Computed values

- tetragonal TaPt4Zn3 (P4/mmm), neutral antisite Pt on the Zn sublattice (site 2 of 2), supercell size: 32 atoms: DFT (PBEsol) density of states within about 0.4 eV of the Fermi energy 0.380 states/eV per atom
- orthorhombic YMnB4 (Pbam), Ti replacing Mn, site fraction 1/8: HSE06 hybrid DFT (remark: doubtful: the cells may be in different spin or electronic states, so their differences needn't come from the stated change) density of states within about 0.4 eV of the Fermi energy 0.116 states/eV per atom, spin polarisation in the vicinity of the Fermi level -14.11 %, total magnetization of the cell 6.954 Bohr magnetons, max. atomic spin moment ms 2.204 Bohr magnetons
- tetragonal YZr2Pd9 (P4/mmm), neutral Pd vacancy (site 2 of 4), supercell size: 24 atoms: optB88-vdW density of states within about 0.4 eV of the Fermi energy 0.149 states/eV per atom
- tetragonal La3Cu4Al4 (I-42m), Co replacing Cu, site fraction 1/12: DFT-LDA density of states within about 0.4 eV of the Fermi energy 0.641 states/eV per atom
- Sc4MoAl3 (I4/mmm): DFT-LDA density of states within about 0.4 eV of the Fermi energy 0.716 states/eV per atom
- Sc2CS (P63/mmc), Sb substituting for S, 1 in 8: DFT (PBEsol) density of states within about 0.4 eV of the Fermi energy 0.156 states/eV per atom
- TaMoC2 (P-6): r2SCAN meta-GGA density of states within about 0.4 eV of the Fermi energy 0.296 states/eV per atom
- rhombohedral Ti7TaC4 (R3m), neutral C vacancy (next to 6 Ti), supercell size: 24 atoms: TM density of states within about 0.4 eV of the Fermi energy 0.720 states/eV per atom
- tetragonal Rh2NiZn4 (I4/mmm), Al replacing Zn, site fraction 1/16: vdW-DF2 density of states within about 0.4 eV of the Fermi energy 0.255 states/eV per atom
- orthorhombic WVS3Se (Imm2): DFT-LDA density of states within about 0.4 eV of the Fermi energy 0.361 states/eV per atom, spin polarisation in the vicinity of the Fermi level -5.96 %, max. atomic spin moment ms 0.512 Bohr magnetons
- trigonal ordered Sr0.5Ca0.5ZnSi (P-3m1), neutral Si self-interstitial, supercell size: 24 atoms: DFT-LDA density of states within about 0.4 eV of the Fermi energy 0.361 states/eV per atom
- La2Rh3PtP4 (C222): DFT (PBEsol) density of states within about 0.4 eV of the Fermi energy 0.515 states/eV per atom
- Rh3CoAl4 (P4/mmm), Pb substituting for Al (8-fold site), 1 in 16: r2SCAN meta-GGA density of states within about 0.4 eV of the Fermi energy 0.305 states/eV per atom, spin polarisation in the vicinity of the Fermi level 24.10 %, max. atomic spin moment ms 0.835 Bohr magnetons
- rhombohedral Sc4Rh2PdZn (R-3m): HISS density of states within about 0.4 eV of the Fermi energy 0.414 states/eV per atom
- tetragonal Ca2TaIr4Si3 (P-4m2): r2SCAN+rVV10 density of states within about 0.4 eV of the Fermi energy 0.487 states/eV per atom
- Y7LuAsP3Te4 (C2/m), far pair: HSE12 density of states within about 0.4 eV of the Fermi energy 0.287 states/eV per atom
- D03 Fe3Ga, Hg replacing Ga, 25% Hg doping: AM05 (remark: doubtful: the average over energy may be far from the value at the Fermi level itself, and can even change the other way) density of states within about 0.4 eV of the Fermi energy 0.965 states/eV per atom, spin polarisation in the vicinity of the Fermi level -36.42 %
- tetragonal Mg3Pt12Au (P4/mmm), Zn replacing Mg (site 1 of 2), site fraction 1/6: BEEF-vdW density of states within about 0.4 eV of the Fermi energy 0.861 states/eV per atom
- NiHg4 (Im-3m), neutral N interstitial, 25-atom cell: DFT (PBEsol) density of states within about 0.4 eV of the Fermi energy 0.336 states/eV per atom
- cubic TaWCr2 (Fm-3m), Fe replacing Cr, site fraction 1/16: OFR2 density of states within about 0.4 eV of the Fermi energy 0.618 states/eV per atom
- orthorhombic Ga5As3Te3 (Pmm2), Ge replacing Ga (next to 3 As and 1 Te), site fraction 1/15: HSE12s density of states within about 0.4 eV of the Fermi energy 0.101 states/eV per atom
- monoclinic Ga3Al5N7As (Cm), neutral interstitial Li atom, supercell size: 32 atoms: r2SCAN meta-GGA (remark: doubtful: the cell may not be fully relaxed) density of states within about 0.4 eV of the Fermi energy 0.095 states/eV per atom
- hexagonal manganese diboride (MnB2) (P6/mmm), neutral Mn vacancy, supercell size: 24 atoms: r2SCAN meta-GGA density of states within about 0.4 eV of the Fermi energy 0.219 states/eV per atom, spin polarisation in the vicinity of the Fermi level 19.31 %, total magnetization of the cell 3.854 Bohr magnetons, max. atomic spin moment ms 2.928 Bohr magnetons
- tetragonal iridium(IV) oxide (IrO2) (P42/mnm), C replacing O, 6.25% C doping: DFT (PBEsol) density of states within about 0.4 eV of the Fermi energy 0.450 states/eV per atom
- Fe11Co5 (P4/mmm): DFT (PBEsol) density of states within about 0.4 eV of the Fermi energy 0.681 states/eV per atom, spin polarisation in the vicinity of the Fermi level -9.92 %, max. atomic spin moment ms 2.644 Bohr magnetons
- Ca6MgGa (I4/mmm), neutral Ca interstitial, 32-atom cell: r2SCAN meta-GGA (remark: doubtful: a label or description may not fit the structure that was computed) density of states within about 0.4 eV of the Fermi energy 0.860 states/eV per atom
- trigonal Zr6AlTe2 (P31m): DFT (PBEsol) density of states within about 0.4 eV of the Fermi energy 0.759 states/eV per atom
- orthorhombic LaLuRh5B4 (Fmm2): DFT (PBEsol) density of states within about 0.4 eV of the Fermi energy 0.330 states/eV per atom, G_Hill 88.99 GPa, polycrystalline Young's modulus (Hill) 232.2 GPa, maximum phonon frequency at Γ (simulation cell) 750.3 1/cm, ΔH_mix relative to La2Rh5B4 (Fmmm) and Lu2Rh5B4 (Fmmm) 15.54 meV/atom, Poisson's ratio (Voigt–Reuss–Hill average) 0.305
- monoclinic Mn2Fe5Ni3 (P2/m), neutral antisite Ni on the Mn sublattice, supercell size: 40 atoms: r2SCAN meta-GGA density of states within about 0.4 eV of the Fermi energy 0.650 states/eV per atom, spin polarisation in the vicinity of the Fermi level -54.56 %, total magnetization of the cell 91.4 Bohr magnetons, max. atomic spin moment ms 3.551 Bohr magnetons
- tetragonal NbCuAl (I4mm), neutral interstitial H atom, supercell size: 27 atoms: optB88-vdW density of states within about 0.4 eV of the Fermi energy 0.387 states/eV per atom
- Nb2Mo2AlC3 (P63/mmc): DFT-LDA density of states within about 0.4 eV of the Fermi energy 0.464 states/eV per atom
- trigonal Sr2Au3Ga6 (P31m), neutral Sr vacancy, supercell size: 33 atoms: DFT (PBEsol) density of states within about 0.4 eV of the Fermi energy 0.413 states/eV per atom